First-principles data

| Compound | Symmetry | Case | Method | Remark | Electron effective mass m* [m₀] |
|---|---|---|---|---|---|
| SrAl2TiO6 | R32 | at 5 GPa | PW91 | doubtful | 1.67 |
| Zn3CdSe2Te2 | Pm, No. 6 | P = 1.5 GPa | DFT-LDA | - | 0.08 |
| Al2S3 | Cc | - | vdW-DF-cx | - | 0.50 |
| SnAu2S3 | Cc, No. 9 | - | DFT (PBE) | - | 0.69 |
| Li2SrNb2O7 | I4/mmm | - | WC | - | 0.40 |
| NbAlLu4O10 | Cc, No. 9 | - | DFT (PBE) | doubtful | 0.71 |
| Ga2SeS | P3m1 | -4.5% biaxial strain in the (0001) plane | optB88-vdW | doubtful | 0.48 |
| Sn4S7Se | Cm, No. 8 | +2% uniaxial deformation along [001], cell otherwise fixed | DFT-LDA | - | 0.33 |
| ScGdO3 | P3m1, No. 156 | - | DFT (PBEsol) | doubtful | 2.23 |
| LuLiCs2Cl6 | R-3m, No. 166 | - | DFT-LDA | - | 1.12 |
| Zn3CdO4 | Cm, No. 8 | - | r²SCAN+D3(BJ) | - | 0.14 |
| rhombohedral NbKO3 | - | +2% biaxial strain in (0001), no Poisson relaxation | DFT-LDA | - | 0.69 |